Computed values

- K2Na2Mg3ZnP4 (space group Fmm2): DFT (PBEsol) isotropic aggregate V_S 2.866 km s⁻¹, Debye temperature from elastic constants 336.9 K
- VNbC2 (space group Pmm2, No. 25): DFT (PBEsol) isotropic aggregate V_S 3.394 km s⁻¹, Debye temperature from elastic constants 525.4 K
- La7GaO12 (space group P1, No. 1): DFT (r2SCAN) isotropic aggregate V_S 2.523 km s⁻¹, Debye temperature from elastic constants 333.4 K
- CaGe3S4 (space group Pm, No. 6): rVV10 isotropic aggregate V_S 2.553 km s⁻¹, Debye temperature from elastic constants 300.1 K
- Ti2Ni5Pd (space group I4/mmm): EAM (force field) isotropic aggregate V_S 2.311 km s⁻¹, Debye temperature from elastic constants 328.4 K
- hcp Ir: DFT (r2SCAN) isotropic aggregate V_S 2.629 km s⁻¹, Debye temperature from elastic constants 360.6 K [experimental value: Ir (fcc, Fm-3m): transverse speed of sound = 3050 m/s, Debye temperature = 425 K (0 K)]
- Cs2Li3I5 (space group C2/m, No. 12): DFT (r2SCAN) isotropic aggregate V_S 1.278 km s⁻¹, Debye temperature from elastic constants 124.5 K
- BaCaZnP2 (space group Cmc21, No. 36): DFT (PBEsol) isotropic aggregate V_S 2.811 km s⁻¹, Debye temperature from elastic constants 321.9 K
- Ag2AuCu5 (space group Cmmm, No. 65): EAM (force field) (remark: doubtful: it relaxed to a cell whose proportions differ from the given one's by over 8%) isotropic aggregate V_S 1.562 km s⁻¹, Debye temperature from elastic constants 218.1 K
- Mn2Al2SiGe (space group Imma, No. 74): SevenNet-l3i5 (machine-learned potential) isotropic aggregate V_S 2.761 km s⁻¹, Debye temperature from elastic constants 380.8 K
- Hf4VRu (space group P4/mmm): DFT (PBEsol) (remark: not the ground state) isotropic aggregate V_S 1.872 km s⁻¹, Debye temperature from elastic constants 237.2 K
- Ba4AsBrCl4 (space group Cm, No. 8): DFT (PBEsol) isotropic aggregate V_S 1.742 km s⁻¹, Debye temperature from elastic constants 175.6 K
- GeSi11 (space group P-4m2, No. 115): GFN1-xTB (tight binding) isotropic aggregate V_S 4.371 km s⁻¹, Debye temperature from elastic constants 515.5 K
- Ba2AuAs (space group R-3m, No. 166): DFT (PBEsol) isotropic aggregate V_S 1.464 km s⁻¹, Debye temperature from elastic constants 147.6 K
- Ba2Sr4Se3Te3 (space group C2/m, No. 12): PET-OMat-S (machine-learned potential) isotropic aggregate V_S 2.098 km s⁻¹, Debye temperature from elastic constants 208.7 K
- SrCaPb2TeSeS2 (space group Pm): PET-OMat-S (machine-learned potential) isotropic aggregate V_S 2.056 km s⁻¹, Debye temperature from elastic constants 219.4 K
- Mg4CdZnO6 (space group C2/m, No. 12): DFT (PBEsol) isotropic aggregate V_S 4.063 km s⁻¹, Debye temperature from elastic constants 624.0 K
- CsBi2F7 (space group Cmmm): DFT (PBEsol) isotropic aggregate V_S 1.711 km s⁻¹, Debye temperature from elastic constants 212.6 K
- Mg4Sn3GeSb8 (space group P1): DFT (PBEsol) isotropic aggregate V_S 1.843 km s⁻¹, Debye temperature from elastic constants 190.6 K
- ZrTiAu8 (space group P4/m, No. 83): PET-OMAD-S (machine-learned potential) isotropic aggregate V_S 1.631 km s⁻¹, Debye temperature from elastic constants 213.2 K
- Cs2TeBr4I2 (space group I4/mmm, No. 139): DFT (PBEsol) isotropic aggregate V_S 1.133 km s⁻¹, Debye temperature from elastic constants 111.3 K
- Ca4SeTe3 (space group Cmmm, No. 65): DFT-LDA isotropic aggregate V_S 2.572 km s⁻¹, Debye temperature from elastic constants 277.9 K
- Pt8AgAu (space group P2/m, No. 10): EAM (force field) isotropic aggregate V_S 1.581 km s⁻¹, Debye temperature from elastic constants 214.2 K
- AlGaSb2O8 (space group P2, No. 3): DFT (PBEsol) isotropic aggregate V_S 4.111 km s⁻¹, Debye temperature from elastic constants 625.4 K